Calculated properties

[HSE06] orthorhombic PbSn₃Te₄ in Cmmm, Cu_Sn center (site 1 of 2), 1/12 substitution: calculated widest gap near the Fermi level = 0.268 eV, calculated gap between filled and empty levels = 0.000 eV
[r²SCAN] tetragonal Ca₃W₂N₆ in I4/mmm, (1 0 1) surface, 11.4 Å thin film: mean distance to the nearest neighbour = 2.019 Å, distance between the film's outermost nuclei = 11.41 Å, shortest distance between two atoms = 1.790 Å
[PBEsol+D3(BJ)] sanguite (potassium trichlorocuprate(II)) (remark: not the ground state): magnetic moment = 0.02 μB per atom
[MS-PBEl] Ti3AlC in Cmcm: density of states within about 0.4 eV of the Fermi level = 0.634 states/eV per atom